According to harmonic transition-state theory on RPBE//rev-vdW-DF2, the reaction N2H4* → 2 NH2* on Ru(0001) precovered with 1.3 (EtCp) per nm² (slab cell with a surface area of 1.59 nm²) has a log10 of the forward rate constant in s⁻¹ (200 °C) of 9.1, a log10 of the forward rate constant in s⁻¹ (300 °C) of 9.8, a log10 of the forward rate constant in s⁻¹ (400 °C) of 10.3 and a log10 of the backward rate constant in s⁻¹ (300 °C, per site at unit coverages) of -9.1. According to HSE06, F on O's site in bixbyite In2O3 (Ia-3) (remark: a further charge may be stable; this method missed its lab check) has a highest stable charge of 1 e and a lowest stable charge of 0.00 e. According to optB88-vdW//r2SCAN+rVV10, the reaction MoCl5 → MoCl4* + Cl* on pristine Pt(111) (in-plane cell area 1.07 nm²) (remark: r2SCAN+rVV10 missed its lab check on barriers; includes a change of the surface's moments; its electronic state is in doubt) has an activation barrier (from the adsorbed state) of 0.15 eV. According to LAK on r2SCAN geometries, an O atom (bonded to 2 In and 1 Ga; 3.49 Å from the defect) at an O vacancy (charge +2; the missing O was bonded to 2 In and 2 Zn; nearest metals Zn at 2.1 Å, In at 2.3 Å, In at 2.4 Å, Zn at 2.6 Å and Ga at 3.2 Å) in amorphous InGaZnO4 (remark: such values missed their lab check; a learned potential made the glass) has a quadrupole coupling C_Q of ¹⁷O of 5.29 MHz. According to r2SCAN on r2SCAN+rVV10 geometries, an O atom (in a molecule with no bond to the surface; bonded to C; accepting 2 H bonds from O) of intact adsorbed benzaldehyde on low-cristobalite SiO2 (101) facet terminated by single silanols at 4.9/nm² (areal coverage of 0.61 per square nanometer) has a Bader charge of O (ground state) of -1.20 e, a Bader charge of O (with the core hole, counting its charge) of -0.72 e and an adsorbate's gain of Bader electrons with the core hole (which overstates the charge transfer) of 0.12. At the rev-vdW-DF2 level, Al(N(CH3)2)(C2H5)2 adsorbed on Al-terminated Al3Ta(110) (remark: some starts fell apart, so it may be short-lived) shows a shortest bond from adsorbate Al to surface Al of 2.62 Å, a shortest bond from adsorbate Al to surface Ta of 2.92 Å, a shortest bond from adsorbate C to surface Al of 2.27 Å, a shortest bond from adsorbate N to surface Al of 2.00 Å, a longest Al-C bond length within the adsorbate of 2.20 Å and a longest C-C bond length within the adsorbate of 1.54 Å. At the ωB97M-V with measured sublimation enthalpies level, the reaction 1/2 [IrCl3]2(g) + 1/2 SiH3N(CH3)2(g) → Ir(s) + 1/2 SiHCl3(g) + 1/2 CH3NCH2(g) + 3/2 HCl(g) (remark: this method missed its lab check) shows a reaction enthalpy at 298 K of -3.01 eV. At the LAK on r2SCAN geometries level, an O atom (bonded to 2 In, 1 Ga and 1 Zn; 3.09 Å from the defect) at an O vacancy holding two H (charge 0; as two H on metals; the missing O was bonded to 2 In and 2 Zn; nearest metals Zn at 2.1 Å, Zn at 2.2 Å, In at 2.2 Å, In at 2.5 Å and Zn at 3.5 Å) in amorphous In-Ga-Zn oxide (In:Ga:Zn = 1:1:2) (remark: such values missed their lab check; a learned potential made the glass) shows a quadrupole coupling C_Q of ¹⁷O of 3.36 MHz. At the RPBE at r2SCAN's lattice level, a defect pair of N incorporated on the O sublattice and N incorporated on the O sublattice in monoclinic gallium oxide (charge 0, at a 3-fold site of O, C2h symmetry) shows a bond length N-N (at the defect) of 1.538 Å. According to r2SCAN+rVV10, hydroxylated anatase TiO2(001) with 4.7 × 10¹⁴ terminal OH cm⁻² and 3.1 × 10¹⁴ adsorbed HCl cm⁻² (1.28 nm² slab cell) (remark: from a provisional projection) has a mean ICOHP of the intact back bonds to Ti before the modification (surface O bonded to 1 H of the added atoms) of -6.20 eV and a mean ICOHP of the intact back bonds to Ti after the modification (surface O bonded to 1 H of the added atoms) of -3.43 eV. According to HSE06-D3(BJ)//r2SCAN+rVV10, the reaction H* + H* → H2(g) (recombinative desorption) at the two atoms of one dimer (Ge-H and Ge-H) on hydrogen-covered silicon (001) 2×1 surface (in-plane supercell area 2.36 nm²) (remark: r2SCAN+rVV10 missed its lab check on barriers) has an activation barrier of 2.30 eV and a reverse barrier (from the adsorbed products) of 0.86 eV. At the r2SCAN+rVV10 level, a freestanding (10-10)-oriented film of wurtzite AlN (P63mc, 6 cation layers thick) (cell: 2×1, cell area: 31 Å², H2O uptake: 3 per face per cell) (remark: not checked against measurements) shows a change from the bulk in the spacing between cation layers 1 and 2 (counted from the surface, mean of both faces) of 0.5 %, a change from the bulk in the spacing between cation layers 2 and 3 (counted from the surface, mean of both faces) of 0.1 % and a change from the bulk in the spacing between cation layers 3 and 4 (counted from the surface, mean of both faces) of 0.0 %. According to PBEsol, wurtzite AlN with Ca on 16.7% of the cation sites and Ti on 16.7% of the cation sites ((0001) film at -1% biaxial strain, one quasi-random Al32Ca8Ti8N48 cell) (remark: not checked against measurements) has a lattice constant a of 3.222 Å and a lattice constant c of 5.141 Å. According to ωB97M-V//r2SCAN+rVV10 with a CCSD(T) cluster correction, the reaction Al(CH3)3(g) + H* → Al(CH3)2* + CH4(g) (exchange with a surface group; the two bonds swap partners) at a surface Si atom on 4H-SiC(0001):H (in-plane supercell area 0.98 nm²) (remark: not checked against measurements) has an activation barrier (from the adsorbed state) of 1.83 eV, a transition-state energy (relative to the separated reactants) of 1.40 eV, a reverse barrier (from the adsorbed products) of 1.95 eV and an overall barrier (largest rise from any state to a later one, desorption included) of 1.83 eV. At the r2SCAN level, interstitial H at the coincidence interface of B20 CoSi(001) with N-terminated TiN(111) (most stable interstitial site, solute density one per 1.15 nm², cells matched 6:15 at the surfaces, in-plane twist 0°, TiN strains 1.5% and -2.4%) (remark: not checked against measurements; an idealized interface, with no sites tried inside the TiN; may not be fully relaxed; the host has moments that may be an artifact; the interface was relaxed in a higher electronic state) shows a segregation energy from an interstitial site in bulk CoSi (negative if bound) of -0.85 eV. At the harmonic transition-state theory on RPBE//rev-vdW-DF2 level, the reaction CCHCCHC* → CCHC* + CHC* on Co(0001) (remark: the barrier may be too low, as DFT didn't follow the whole path) shows a log10 of the forward rate constant in s⁻¹ (200 °C) of 0.4, a log10 of the forward rate constant in s⁻¹ (300 °C) of 2.7, a log10 of the forward rate constant in s⁻¹ (400 °C) of 4.3 and a log10 of the backward rate constant in s⁻¹ (300 °C, per site at unit coverages) of 4.7.